Compound; Symmetry; Case; Functional; Remark; Result
Zr4IrGa; P4/mcc; neutral Zr vacancy, 24-atom cell; DFT-PBEsol; -; DOS within ~0.4 eV of EF 1.135 states/eV per atom
CsBr3; R-3m; (11-20) surface, 16.0 Å film; WC; -; CBM depth below vacuum 4.26 eV
Nb4Rh; R-3m; (11-20) surface, 9.1 Å film; r2SCAN-L; doubtful: it includes the strain energy of another functional's geometry; surface energy γ 2.16 J/m^2
V₃Al; No. 225; (110) face, 6.4-Å-thick slab; MS-PBEl; -; work function φ 4.47 eV